With PBE0-D3(BJ)//ωB97X-D3(BJ), we obtain for the gas-phase ion-pair formation e⁻ + PhCOOH → Ph⁺ + HOCO⁻ + e⁻ (parent molecule: benzoic acid) (remark: not checked against measurements) a thermochemical onset at 0 K of 11.51 eV.